Within SOGGA, a (0 0 1) slab of Y4RhNi (space group C2/c, monoclinic) (7.6 Å film) is found to have a density of states N(E) averaged over approximately E_F ± 0.2 eV of 1.137 states/eV per atom.
Within r2SCAN+rVV10, a neutral Fe-on-Al antisite (Fe_{Al}) in FeAlO4 (space group I41md, tetragonal) (36-atom cell) (remark: not the ground state; doubtful: the moment doesn't fit the electron count, so bands are partly filled on this k-mesh) is found to have a net spin magnetic moment per cell of 20.56 μ_B and a largest atomic spin magnetic moment of 2.595 μ_B.
ZrNiGe (space group P4/nmm, tetragonal) was studied in PET-OMat-S (machine-learned potential), where its elastic stiffness c44 equals 82.24 GPa, its polycrystalline Poisson's ratio ν (Hill average) equals 0.274, its polycrystalline longitudinal sound velocity equals 5.669 km s⁻¹, its isotropic aggregate V_S equals 3.163 km s⁻¹ and its elastic-constant Debye temperature T_D equals 415.9 K.
Within SOGGA, a Sc atom occupying a Pt lattice site (Sc_{Pt}) in VPt3 (space group Pm-3m, cubic) (1 in 24) is found to have a density of states N(E) averaged over approximately E_F ± 0.4 eV of 0.994 states/eV per atom, a spin polarization near E_F of 65.99 %, a net spin magnetic moment per cell of 12.34 μ_B and a largest atomic spin magnetic moment of 1.516 μ_B.
A W atom occupying a Mo lattice site (W_{Mo}) in MoRu4Co3 (space group Cmm2, orthorhombic) (1 in 4) was studied in DFT-PBEsol, where its density of states N(E) averaged over approximately E_F ± 0.4 eV equals 1.139 states/eV per atom, its spin polarization near E_F equals 0.39 %, its net spin magnetic moment per cell equals 6.32 μ_B and its largest atomic spin magnetic moment equals 0.636 μ_B.
A (11-20) slab of Al3BN2P2 (space group P3m1, trigonal) (4.9 Å film) was studied in DFT-HSE06, where its CBM depth below vacuum equals 3.6 eV.
A neutral Ca interstitial in Ca2Ni2GaC (space group Immm) (24-atom cell) was studied in r2SCAN+rVV10, where its density of states N(E) averaged over approximately E_F ± 0.4 eV equals 0.417 states/eV per atom.
Within DFT-HSE06, a (10-11) slab of Y4Rh2Au (space group R-3m, rhombohedral) (4.1 Å film) is found to have a theoretical electronic band gap of 0.0 eV.
A Rh atom occupying a Co lattice site (Rh_{Co}) (6-fold site) in Sc3Co2In4 (space group P-6, hexagonal) (1 in 6) was studied in DFT-r2SCAN, where its a equals 7.723 angstrom, its lattice constant c equals 3.366 angstrom, its average distance from the dopant site to its 6 nearest neighbors equals 2.696 angstrom and its lattice volume change on a per-atom basis equals 1.015 %.
Within HSE06+D3(BJ), a sheet of WMoS3Se (space group Cm, monoclinic) (2 layers) is found to have a theoretical minimum direct band gap of 1.633 eV.
Within DFT-r2SCAN, a Cd atom occupying a Zn lattice site (Cd_{Zn}) in LiZn2GaS4 (space group I-42m, tetragonal) (1 in 8) is found to have a ΔE_sub of 0.4 eV.
A (0 1 0) slab of Pt3Pd2Ga (space group C2/m, monoclinic) (8.4 Å film) was studied in DFT-r2SCAN, where its surface energy equals 1.8 J/m².
Within SevenNet-0 (machine-learned potential), Zr6CO2 (space group P-31m, trigonal) is found to have an elastic stiffness c44 of 6.26 GPa, a polycrystalline Poisson's ratio ν (Hill average) of 0.440, a polycrystalline longitudinal sound velocity of 5.079 km s⁻¹, an isotropic aggregate V_S of 1.665 km s⁻¹ and an elastic-constant Debye temperature T_D of 221.2 K.
Within DFT-PBEsol, Nb2Sn (space group I4/mmm, tetragonal) is found to have an elastic-constant Debye temperature T_D of 384.7 K.
Within DFT-r2SCAN, an Au atom occupying an Ag lattice site (Au_{Ag}) in AgCu2 (space group P-3m1, trigonal) (1 in 9) is found to have an a of 2.725 angstrom, a lattice constant c of 6.369 angstrom, an average distance from the dopant site to its 12 nearest neighbors of 2.726 angstrom and a lattice volume change on a per-atom basis of 0.230 %.
A (0 0 1) slab of Rh8Co (space group I4/mmm, tetragonal) (3.7 Å film) was studied in DFT-r2SCAN (remark: not the ground state), where its magnetic moment per atom equals 1.1 μ_B/atom.